First-principles data

Within DFT (r2SCAN), UCaP₂ (R3̄m, rhombohedral) is found to have a net magnetic moment of 0.0 μB per atom.

Within DFT (r2SCAN), Ca2CuRuO6 (P21/c) is found to have a net magnetic moment of 0.1 μB per atom.

FeLaGe₂ (Cmmm, orthorhombic) was studied in DFT (r2SCAN), where its net magnetic moment equals 0.0 μB per atom.

Within DFT (r2SCAN), U₃Li₃S₈ (R3̄m, rhombohedral) is found to have a net magnetic moment of 0.4 μB per atom.